Computed values

crystal, space group, functional, energy released on reaction with solid Cu [eV per Cu atom], first-step mass gain due to Cu uptake [%]
Ga₂Ti₂O₇, I4/m, r2SCAN meta-GGA, 0.00, 0.0
Ta2N3F, C2/m, r2SCAN meta-GGA, 0.00, 0.0
ZrSi₂N₄, P-3m1, r2SCAN meta-GGA, 0.00, 0.0
CsScHf₃Zr₈N₁₆, R3m, r2SCAN meta-GGA, 0.00, 0.0
NaTa6C6F2, P-4m2, r2SCAN meta-GGA, 0.00, 0.0